First-principles data

a free-standing (011) film of 8 cation layers cut from polar orthorhombic (Pca21) HfO2, polar axis c, with 3 × (O replaced by NH) on each face per 37 Å² cell; r²SCAN on r²SCAN+rVV10 geometries (remark: not checked against measurements; sensitive to the arrangement of H); E_vac at the face with positive polarisation charge referenced to E_vac at the face with negative polarisation charge -1.31 eV